| Crystal | Case | Theory | Remark | Result |
|---|---|---|---|---|
| corundum (aluminium oxide) | interstitial Ru atom, total spin moment of 1 μB in the -1 charge state and 0 μB in the -2 charge state | DD-r2SCAN | one charge is never the lowest (negative U); such values missed their lab check | relaxation energy (charge -1, from the geometry of charge -2) 1.81 eV; Huang Rhys factor (charge -1, from the geometry of charge -2) 53; effective phonon energy (charge -1, along the -1/-2 configuration coordinate) 28 meV; relaxation energy (charge -2, from the geometry of charge -1) 1.92 eV; Huang Rhys factor (charge -2, from the geometry of charge -1) 45; effective phonon energy (charge -2, along the -1/-2 configuration coordinate) 37 meV |
| gas-phase reaction SnMe3(OiPr) → SnMe3 + OiPr | - | r2SCAN-D4//PBE0-D3(BJ) | not checked against measurements | bond dissociation enthalpy at 298 K 325.5 kJ/mol |
| gaseous Ga(CF3)2 | name: bis(trifluoromethyl)gallium | ωB97M-V//ωB97X-D3(BJ) | not checked against measurements | vertical ionization energy 9.14 eV; adiabatic ionization energy 7.97 eV; vertical electron affinity 2.18 eV; adiabatic electron affinity 2.86 eV; anion vertical detachment energy 3.40 eV |
| 2H-tungsten(IV) selenide | P-for-Se substitution next to an O-for-Se substitution, 2H polytype, at the measured lattice, charge -1, atom: O with 3 W at 2.07 to 2.08 Å, part of the defect | r2SCAN ΔSCF | such values missed their lab check | core-level O 1s binding-energy shift (relative to O on Se's site at charge 0) -0.48 eV; initial-state part of the O 1s shift (relative to O on Se's site at charge 0) -0.48 eV; final-state (screening) part of the O 1s shift (relative to O on Se's site at charge 0) 0.00 eV |